We ran r²SCAN on NbMoSn2 (space group P-3m1) and found that its computed band gap is 0.0 eV. When Li3BaHoO4 (space group Pnma) is calculated with r²SCAN (remark: 4f levels left out), the computed band gap is 4.0 eV. We ran r²SCAN on WMn3C (space group Pm-3m) and found that its computed band gap is 0.0 eV. When cesium sulfide (space group Fm-3m) is calculated with HSE06, the computed band gap is 2.9 eV.